Computed values

HSE06 gives Pd<sub>5</sub>AuInSb (Amm2) an average DOS within approximately ±0.4 eV of the Fermi level of 0.330 states/eV per atom and a formation energy referenced to the P-6m2 phases of Pd<sub>6</sub>InSb and Au<sub>6</sub>InSb of -19.75 meV atom⁻¹.